Calculated properties

We ran HSE06 on TiPdZn2 (F-43m) and found that its average DOS within approximately ±0.4 eV of the Fermi level is 0.376 states/eV per atom. When HfZrIr₂Ni₂ (Pm, no. 6) is calculated with HSE06, the computed E_g is 0.00 eV. We ran BEEF-vdW on the (100) surface plane of CeS₂ (P4/nmm, no. 129) (slab thickness = 16.0 Å) and found that its computed E_g is 0.17 eV. We ran HSE06 on a neutral Se vacancy in TaNb4Se2S2 (C2/m) (27-atom cell) and found that its average DOS within approximately ±0.4 eV of the Fermi level is 0.444 states/eV per atom. We ran r²SCAN+D3(BJ)+SOC on a two-dimensional crystal of Sn₂PtS₆ (C2/m, no. 12) (1 layer thick) and found that its electron affinity χ is 4.85 eV. We ran PBEsol on the (110) surface of WPtNi (I4mm) (7.7 Å film) and found that its work function Φ is 4.97 eV. When a scandium substitutional on titanium in CdI2-type TiTe₂ (substituted fraction x = 1/9) is calculated with vdW-DF-cx, the average DOS within approximately ±0.4 eV of the Fermi level is 0.441 states/eV per atom. When the (111) surface plane of delta-TiH₂ (Fm3̄m, no. 225) (slab thickness = 7.6 Å) is calculated with LDA (remark: doubtful: it includes the strain energy of another functional's geometry), the surface energy is 1.77 J/m². We ran PBEsol on a (101)-cut slab of Mg₄GaSn (~11 Å slab cut parallel to the {111} planes of the cubic parent structure) and found that its cell length a is 4.643 Å, its cell parameter along the b axis is 8.116 Å, its mean nearest-neighbour (NN) spacing is 2.786 Å and its out-of-plane distance between the outermost atoms is 9.143 Å. When a neutral Sr vacancy in Sr3AlO (Pm-3m) (40-atom cell) is calculated with r2SCAN, the mean outward displacement of first-shell atoms from the defect site is 0.157 Å and the maximum host-atom displacement is 0.199 Å. When VNi (Pmma, no. 51) is calculated with N12, the average DOS within approximately ±0.4 eV of the Fermi level is 1.271 states/eV per atom and the highest spin magnetic moment among all atomic sites is 0.000 Bohr magnetons. When the (100) surface of CaCu2Zn2 (I4/mmm) (8.2 Å film) is calculated with HSEsol, the average DOS within approximately ±0.2 eV of the Fermi level is 0.349 states/eV per atom. When a gadolinium substitutional on barium in cubic BaZrO₃ (x_Gd = 25%) is calculated with RS-DDH (remark: doubtful), the net μ_spin per cell is 7 Bohr magnetons and the highest spin magnetic moment among all atomic sites is 6.847 Bohr magnetons. When BaCo2Ga5 (Immm) is calculated with PBEsol, the average DOS within approximately ±0.2 eV of the Fermi level is 0.576 states/eV per atom, the G_VRH is 42.69 GPa, the Young's modulus E in the Hill approximation is 105.0 GPa, the Voigt-Reuss-Hill Poisson ratio ν_VRH is 0.229, the polycrystalline P-wave velocity is 4.167 km s⁻¹ and the transverse elastic wave velocity in the polycrystal is 2.470 km s⁻¹. We ran r²SCAN+rVV10 on a two-dimensional crystal of Pb₂Bi₂S₅ (P3̄m1, no. 164) (1 layer thick) and found that its electron affinity χ is 5.17 eV. We ran PBEsol on Hf₃W₂Ti₃Si₈ (Pm, no. 6) and found that its average DOS within approximately ±0.4 eV of the Fermi level is 0.521 states/eV per atom.